Computed values

| crystal | space group | system | theory | result |
|---|---|---|---|---|
| monoclinic Ga3As2Sb(0 1 0) | Cc | 7.1 Å slab | BLYP | CBM depth below vacuum 3.46 eV |
| monoclinic Ti2Ni2PtSi | P21/m | - | PET-OMat-S (machine-learned potential) | atomic volume 14.0 Å3/atom |
| monoclinic WMoS4 | Cm | isolated sheet, 1 ML | DFT-LDA | cleaving energy 0.33 J/m^2 |
| chalcopyrite BeSnAs2 | - | - | r2SCANh | theoretical largest energy gap near the Fermi level 1.449 eV; theoretical gap between the highest occupied and lowest unoccupied levels 1.449 eV |